Calculated properties

PBEsol run on W₃GeSi₅ (Cm, monoclinic), Ga dopant on a Si site (site 1 of 5), substitution level 1/15 finished: electronic density of states near the Fermi level (within about 0.4 eV) = 0.183 states/eV per atom
PBEsol run on RhIrO₄ (Cmmm, orthorhombic), vanadium dopant on a Rh site, substitution level 1/4 finished: lattice parameter along the a axis = 6.325 Å, unit-cell parameter b = 6.358 Å, c lattice constant = 3.097 Å, average bond length at the dopant site (6 nearest neighbors) = 1.912 Å, ΔV_atom/V_atom = -0.644 %
PBEsol run on LiIrGa₂, thin film exposing the (110) face, ca. 8 Å thick finished: lattice parameter along the a axis = 4.266 Å, unit-cell parameter b = 6.033 Å, mean distance to the closest neighbouring atom = 2.564 Å, thickness excluding van der Waals radii = 7.619 Å
TPSS run on Si10C8SnGe (P1) (remark: doubtful: it includes the strain energy of another functional's geometry) finished: mixing enthalpy with respect to Cm Si₅C₄Ge and Cm Si₅C₄Sn = 2.215 meV/atom
PBEsol run on HfZr₂TiO₈ (P-1, triclinic) finished: ΔEf = -3.41 eV atom⁻¹
PBE run on AlB2-type CaGa₂ (P6/mmm, hexagonal), (11-20) slab, film 6.5 angstroms in thickness finished: electron work function = 3.87 eV
PBEsol run on GaAl₄As₅ (Cm, monoclinic), neutral As vacancy (site 2 of 5), pure-element reservoirs, 30-atom supercell (remark: doubtful: it includes the strain energy of another functional's geometry) finished: E_f = 3.86 eV
PBEsol run on GeSi₂C₂Sn (P3m1, trigonal), neutral Ge vacancy, pure-element reservoirs, 24-atom supercell (remark: doubtful) finished: E_f = 0.76 eV